| compound | space group | case | method | result |
|---|---|---|---|---|
| palladium diselenide (PdSe2) | Pa-3, No. 205 | under 4 GPa pressure | DFT-HSE06 | density of electronic states g(E) within roughly 0.4 eV on either side of the Fermi level 0.454 states/eV per atom |
| Ag2CrSe2F | Pmmn | spins ferromagnetic | mBEEF | density of electronic states g(E) within roughly 0.4 eV on either side of the Fermi level 0.067 states/eV per atom; spin polarisation of the electronic states near the Fermi level 81.94 %; largest on-site spin moment 3.196 μ_B |
| MnCo7 | P4/mmm, No. 123 | - | DFT-PBEsol | density of electronic states g(E) within roughly 0.4 eV on either side of the Fermi level 1.459 states/eV per atom; spin polarisation of the electronic states near the Fermi level -24.30 %; highest zone-center phonon frequency of the computed cell 278.1 cm-1; largest on-site spin moment 2.399 μ_B |
| Sc2Ni2Ge3 | Cmcm, No. 63 | (001)-plane biaxial strain: -1% | DFT-PBEsol | density of electronic states g(E) within roughly 0.4 eV on either side of the Fermi level 0.454 states/eV per atom; elastic strain energy 2.380 meV/atom; average of the two in-plane principal stresses (tension taken as positive) -2.472 GPa |